First-principles data

Formula; Symmetry; Functional; Formation enthalpy [eV atom⁻¹]
Ga2Al2As3Sb; P3m1; GGA-PBEsol; -0.29